Compound	Case	Theory	Remark	Result
boron–lutetium neutral-atom pair in isolation	lowest-lying state found, rV(r)/(Z_1Z_2) in atomic units	scalar-relativistic r2SCAN	not checked against measurements	screening function at an interatomic distance of 0.45 Å 0.0670; screening function at an interatomic distance of 0.5 Å 0.0540; screening function at an interatomic distance of 0.6 Å 0.0363; screening function at an interatomic distance of 0.7 Å 0.0249; screening function at an interatomic distance of 0.8 Å 0.0169; screening function at an interatomic distance of 0.9 Å 0.0113
the aqueous cleavage of the Si-Ge bond of SiH(SiH3)2-GeH3 (a cluster model of SiGe) by OH⁻	3 further explicit waters, etchant at 1 mol/L, associative path	PBE0-D3(BJ)/SMD//B3LYP-D4	this method missed its lab check; ωB97M-V's barriers for Ge and SiGe are far above those from measured etch rates	free energy of activation ΔG_act (25 °C, max. rise from reactants or any prior minimum) 62.7 kJ mol⁻¹; decadic logarithm of the Eyring–Polanyi rate per bond in s⁻¹ at 25 °C with etchant at 1 mol dm⁻³ 1.8
CO2* → CO* + O* on Ru(10-15)	-	r2SCAN+rVV10//rev-vdW-DF2	the same calculation in rev-vdW-DF2 missed its lab check	activation barrier relative to the adsorbed reactant 0.62 eV; transition-state energy referenced to the vapour-phase reactant -0.86 eV
low-density non-crystalline InGaZnO4 (mass density 4.75 g/cm³)	O atom (bonded to 1 In, 1 Ga and 2 Zn at 1.86 to 2.34 Å), pristine structure from quench run 8	HSE06 on r2SCAN geometries	such values missed their lab check; a learned potential made the glass	C_Q (e²qQ/h) of ¹⁷O 2.82 MHz